r2SCAN run on GaNiDy3S7 [P63] finished: θ_CW without 4f moments = -116 K
r2SCAN run on Nd3NiAlS7 [P63] finished: θ_CW without 4f moments = -93 K
r2SCAN run on CrSmS3 [Pnma] finished: θ_CW without 4f moments = -60 K, maximum magnon velocity = 12 km s⁻¹
r2SCAN run on Ba2DyReO6 [Fm-3m] (remark: With all its spins parallel, the crystal lies 9.5 meV per spin above this order in r2SCAN, which is far more than in the model. So its spins don't follow the model, and none of these values can be relied on) finished: θ_CW without 4f moments = 58 K
r2SCAN run on HoCo3B2 [P6/mmm] (remark: The state that began with all its spins parallel has moments of quite other sizes, and lies 16 meV per spin above this order in r2SCAN, which is far less than in the model. So its spins don't follow the model, and none of these values can be relied on) finished: θ_CW without 4f moments = 39 K